Computed values

Q: What does r2SCAN+rVV10 give for SrMnGe (P4/nmm) (at a temperature of 600 K)?
A: The 50% thermal conductivity accumulation frequency is 71 cm-1 and the 90% thermal conductivity accumulation frequency is 133 cm-1.